Hg2ZnS3 (space group P1); rVV10 (remark: doubtful: the cell and its end members may not have kept one structure); mixing energy relative to HgS and ZnS in the P3221 structure 27.16 meV per atom
HgZn5S6 (space group P1); r2SCAN+D3(BJ) (remark: doubtful: the cell and its end members may not have kept one structure); mixing energy relative to HgS and ZnS in the P3221 structure 29.73 meV per atom